Calculated properties

In₈BiSb (space group P-3m1) (periodic 1/1 multilayer) was studied in MACE-MPA-0 (machine-learned potential), where its V/N equals 28 Å³ per atom.